First-principles data

gas-phase dissociative ionization e⁻ + ZnMe2(PH3) → ZnMe(PH3) + CH3⁺ + 2 e⁻ by PBE0-D3(BJ)//ωB97X-D3(BJ) (remark: not checked against measurements) → 0 K thermochemical limit for the reaction 13.00 eV
ZrO₂ in the tetragonal P42/nmc structure with Ga replacing 12.5% of the cations and F replacing 6.25% of the anions, fully relaxed, single Zr₂₈Ga₄O₆₀F₄ SQS by HSE06 (remark: not checked against measurements; the tetragonal cell is distorted, and is tetragonal only on average) → pseudocubic short-axis length 5.061 Å, intermediate pseudo-cubic cell parameter 5.063 Å, pseudocubic long-axis length 5.257 Å
elementary step Ru(cyclo[C(CH₂CH₂)CHCHCHCH])(ads) → Ru(ads) + cyclo[C(CH₂CH₂)CHCHCHCH](ads) on the Ru(10-11) surface by optB88-vdW//rev-vdW-DF2 (remark: this method puts whole depositions too far uphill) → ΔE_rxn (species adsorbed separately) -0.07 eV
W on Ru's site in amorphous Ru72B28, mean over sites by r2SCAN (remark: a learned potential made the glass) → atoms-in-molecules (AIM) charge on W 1.01 e, W Bader volume 12.6 Å^3, magnetic moment of W 0.0 μ_B, d_NN of W 2.30 Å
layered Ruddlesden-Popper perovskite Sr₃Zr₂O₇, (001) film at 0% biaxial strain, space group Cmc21 by r²SCAN+rVV10 (remark: not checked against measurements) → deformation energy vs. the unstressed lattice -0.1 meV per formula unit, average in-plane stress (tensile positive) 0.0 GPa
Pca2_1 ZrO₂:Sn with 3.12% Sn on the cation sublattice and 3.12% uncompensated O vacancies on the O sublattice, fully relaxed, single Zr₃₁SnO₆₂ SQS by PBEsol (remark: not checked against measurements) → unit-cell parameter a 5.266 Å, lattice parameter b 5.045 Å, c lattice parameter 5.078 Å
amorphous InGaZnO4 with 6.9 OH per nm², surface Zn atom (bonded to 3 O, and to F of the adsorbate; 1.2 Å below the adsorbate-free surface's top heavy atom) beside reacted MoF6 (turned into F6MoO (with O from the slab, on In and Zn)), coverage 0.86 per nm² by r²SCAN+rVV10 (remark: one small patch, and a learned potential made the glass; the surface is metastable, as it has a lower form; other products may be lower) → shortest Zn–O bond length 1.83 Å, longest Zn-O bond distance 2.23 Å, surface–adsorbate Zn–F bond length 2.06 Å
gas-phase protonolysis TS for MoO₂Br₂ + HCOOH → MoO₂(HCOO)Br + HBr, on the singlet potential energy surface by ωB97X-D3(BJ) → imag. freq. (abs. value) 93 cm⁻¹, net Hirshfeld charge on the first reactant moiety 0.07 e